r2SCAN run on tetragonal Ca2Ni4AlSi3 (calcium nickel aluminum silicide) in P-4m2, no. 115 finished: Drude plasma energy ħΩ_p = 4.61 eV, Fermi-surface rms average of v_F = 4.55 ×10⁵ m/s, resistivity–mean free path product (ρλ) = 10.9 ×10⁻¹⁶ Ω m², minimum plasma frequency = 3.78 eV, largest principal plasma frequency = 4.97 eV, electrical resistivity times electron mean free path (ρ·λ) for transport along the best axis = 9.07 ×10⁻¹⁶ Ω m²
r2SCAN run on monoclinic intermetallic Ca3Cu3Ga8 in C2/m, no. 12 finished: Drude plasma energy ħΩ_p = 4.29 eV, Fermi-surface rms average of v_F = 6.70 ×10⁵ m/s, resistivity–mean free path product (ρλ) = 18.6 ×10⁻¹⁶ Ω m², minimum plasma frequency = 3.69 eV, largest principal plasma frequency = 5.13 eV, electrical resistivity times electron mean free path (ρ·λ) for transport along the best axis = 13.5 ×10⁻¹⁶ Ω m²
r2SCAN run on orthorhombic NbRu3P2 (niobium ruthenium phosphide) in Pmc21, no. 26 finished: Drude plasma energy ħΩ_p = 2.02 eV, Fermi-surface rms average of v_F = 1.93 ×10⁵ m/s, resistivity–mean free path product (ρλ) = 24.9 ×10⁻¹⁶ Ω m², minimum plasma frequency = 1.29 eV, largest principal plasma frequency = 2.45 eV, electrical resistivity times electron mean free path (ρ·λ) for transport along the best axis = 18.6 ×10⁻¹⁶ Ω m²
r2SCAN run on orthorhombic In2PdRh2ZnZr3 in Amm2, no. 38 finished: Drude plasma energy ħΩ_p = 3.05 eV, Fermi-surface rms average of v_F = 3.23 ×10⁵ m/s, resistivity–mean free path product (ρλ) = 18.7 ×10⁻¹⁶ Ω m², minimum plasma frequency = 2.08 eV, largest principal plasma frequency = 4.34 eV, electrical resistivity times electron mean free path (ρ·λ) for transport along the best axis = 10.1 ×10⁻¹⁶ Ω m²
r2SCAN run on tetragonal YMg2Si2 (yttrium magnesium silicide) in P4/mmm, no. 123 finished: Drude plasma energy ħΩ_p = 4.15 eV, Fermi-surface rms average of v_F = 6.50 ×10⁵ m/s, resistivity–mean free path product (ρλ) = 19.9 ×10⁻¹⁶ Ω m², minimum plasma frequency = 3.11 eV, largest principal plasma frequency = 4.58 eV, electrical resistivity times electron mean free path (ρ·λ) for transport along the best axis = 16.8 ×10⁻¹⁶ Ω m²
r2SCAN run on monoclinic CuPdZr2F11 (copper palladium zirconium fluoride) in C2/m, no. 12 finished: Drude plasma energy ħΩ_p = 0.58 eV, Fermi-surface rms average of v_F = 0.65 ×10⁵ m/s, resistivity–mean free path product (ρλ) = 100 ×10⁻¹⁶ Ω m², minimum plasma frequency = 0.09 eV, largest principal plasma frequency = 0.81 eV, electrical resistivity times electron mean free path (ρ·λ) for transport along the best axis = 53.8 ×10⁻¹⁶ Ω m²
r2SCAN run on tetragonal intermetallic FeNi12Al3 in P4/mmm, no. 123 finished: Drude plasma energy ħΩ_p = 3.81 eV, Fermi-surface rms average of v_F = 3.53 ×10⁵ m/s, resistivity–mean free path product (ρλ) = 14.3 ×10⁻¹⁶ Ω m², minimum plasma frequency = 3.12 eV, largest principal plasma frequency = 4.11 eV, electrical resistivity times electron mean free path (ρ·λ) for transport along the best axis = 12.3 ×10⁻¹⁶ Ω m²
r²SCAN+rVV10 run on monoclinic intermetallic Ca3Zn2Bi4 in C2/m, no. 12 finished: Drude plasma energy ħΩ_p = 2.49 eV, Fermi-surface rms average of v_F = 5.41 ×10⁵ m/s, resistivity–mean free path product (ρλ) = 46.0 ×10⁻¹⁶ Ω m², minimum plasma frequency = 1.60 eV, largest principal plasma frequency = 3.23 eV, electrical resistivity times electron mean free path (ρ·λ) for transport along the best axis = 31.9 ×10⁻¹⁶ Ω m²
r2SCAN run on Ca3Pt2 in R-3 finished: Drude plasma energy ħΩ_p = 2.50 eV, Fermi-surface rms average of v_F = 4.03 ×10⁵ m/s, resistivity–mean free path product (ρλ) = 33.5 ×10⁻¹⁶ Ω m², minimum plasma frequency = 2.28 eV, largest principal plasma frequency = 2.88 eV, electrical resistivity times electron mean free path (ρ·λ) for transport along the best axis = 26.9 ×10⁻¹⁶ Ω m²
r2SCAN run on monoclinic intermetallic Y4NiGa in P21/m, no. 11 finished: Drude plasma energy ħΩ_p = 1.56 eV, Fermi-surface rms average of v_F = 1.74 ×10⁵ m/s, resistivity–mean free path product (ρλ) = 39.4 ×10⁻¹⁶ Ω m², minimum plasma frequency = 1.06 eV, largest principal plasma frequency = 1.99 eV, electrical resistivity times electron mean free path (ρ·λ) for transport along the best axis = 28.2 ×10⁻¹⁶ Ω m²
r²SCAN+rVV10 run on orthorhombic KMnZrSe3 (potassium manganese zirconium selenide) in Cmcm, no. 63 finished: Drude plasma energy ħΩ_p = 1.97 eV, Fermi-surface rms average of v_F = 3.71 ×10⁵ m/s, resistivity–mean free path product (ρλ) = 49.8 ×10⁻¹⁶ Ω m², minimum plasma frequency = 0.24 eV, largest principal plasma frequency = 2.70 eV, electrical resistivity times electron mean free path (ρ·λ) for transport along the best axis = 27.7 ×10⁻¹⁶ Ω m²
r2SCAN run on tetragonal intermetallic Sr2Zn3InSn4 in P-4m2, no. 115 finished: Drude plasma energy ħΩ_p = 4.40 eV, Fermi-surface rms average of v_F = 10.1 ×10⁵ m/s, resistivity–mean free path product (ρλ) = 29.1 ×10⁻¹⁶ Ω m², minimum plasma frequency = 1.06 eV, largest principal plasma frequency = 5.33 eV, electrical resistivity times electron mean free path (ρ·λ) for transport along the best axis = 20.2 ×10⁻¹⁶ Ω m²
r2SCAN run on rhombohedral intermetallic Ca4Zn3Sn in R-3m, no. 166 finished: Drude plasma energy ħΩ_p = 4.89 eV, Fermi-surface rms average of v_F = 6.25 ×10⁵ m/s, resistivity–mean free path product (ρλ) = 13.5 ×10⁻¹⁶ Ω m², minimum plasma frequency = 4.87 eV, largest principal plasma frequency = 4.90 eV, electrical resistivity times electron mean free path (ρ·λ) for transport along the best axis = 13.4 ×10⁻¹⁶ Ω m²
r2SCAN run on rhombohedral intermetallic Ca2RhZn3 in R-3m, no. 166 finished: Drude plasma energy ħΩ_p = 4.42 eV, Fermi-surface rms average of v_F = 5.00 ×10⁵ m/s, resistivity–mean free path product (ρλ) = 13.5 ×10⁻¹⁶ Ω m², minimum plasma frequency = 3.52 eV, largest principal plasma frequency = 4.81 eV, electrical resistivity times electron mean free path (ρ·λ) for transport along the best axis = 11.7 ×10⁻¹⁶ Ω m²
r2SCAN run on Ho5Si3B in P63/mcm finished: Drude plasma energy ħΩ_p = 2.30 eV, Fermi-surface rms average of v_F = 2.45 ×10⁵ m/s, resistivity–mean free path product (ρλ) = 24.7 ×10⁻¹⁶ Ω m², minimum plasma frequency = 1.68 eV, largest principal plasma frequency = 3.19 eV, electrical resistivity times electron mean free path (ρ·λ) for transport along the best axis = 13.0 ×10⁻¹⁶ Ω m²
r2SCAN run on CrMnIrSi in F-43m finished: Drude plasma energy ħΩ_p = 1.68 eV, Fermi-surface rms average of v_F = 1.80 ×10⁵ m/s, resistivity–mean free path product (ρλ) = 41.0 ×10⁻¹⁶ Ω m², spin polarisation of the current = 100 %